When a neutral tellurium antisite on the scandium site (12-fold site) in Sc$_{5}$Te$_{4}$ (space group I4/m, tetragonal) (27-site supercell) is calculated with r²SCAN, the avg. 1NN radial relaxation around the defect (+ outward, − inward) is 0.049 Å and the maximum host-atom displacement is 0.512 Å.
When a neutral tin antisite on the lead site (site 2 of 2) in Pb$_{2}$CdSnTe$_{4}$ (space group P4mm, tetragonal) (32-site supercell) is calculated with r²SCAN, the avg. 1NN radial relaxation around the defect (+ outward, − inward) is -0.044 Å and the maximum host-atom displacement is 0.093 Å.
We ran r²SCAN on a neutral missing zinc atom (site 2 of 2) in ordered Cd$_{0.5}$Zn$_{0.5}$O (space group R3m, rhombohedral) (32-site supercell) and found that its avg. 1NN radial relaxation around the defect (+ outward, − inward) is 0.213 Å and its maximum host-atom displacement is 0.228 Å.
When a neutral missing aluminum atom (4-fold site) in Y$_{2}$Pt$_{4}$Al$_{3}$Ge (space group P$\bar{4}$m2, tetragonal) (30-site supercell) is calculated with r²SCAN, the avg. 1NN radial relaxation around the defect (+ outward, − inward) is -0.056 Å and the maximum host-atom displacement is 0.104 Å.